When SrCaI4 (P2/m) (+2% biaxial strain in the (100) plane) is calculated with rev-vdW-DF2, the energy relative to the unstrained cell is 3.090 meV/atom and the mean in-plane stress, positive in tension is 0.562 GPa.

We ran PET-OMat-S (machine-learned potential) on Ca2Ge (Fm-3m) (+0.75% biaxial strain in the (001) plane) and found that its energy relative to the unstrained cell is 0.869 meV/atom and its mean in-plane stress, positive in tension is 0.593 GPa.

When Ga2AlNP2 (I-4m2, No. 119) (-3.6% equibiaxial strain in (001)) is calculated with rSCAN, the energy relative to the unstrained cell is 26.02 meV/atom and the mean in-plane stress, positive in tension is -6.949 GPa.

When MgAl2Se4 (I-42m) (+3% biaxial strain in the (001) plane) is calculated with r2SCAN+D3(BJ), the energy relative to the unstrained cell is 11.20 meV/atom and the mean in-plane stress, positive in tension is 2.316 GPa.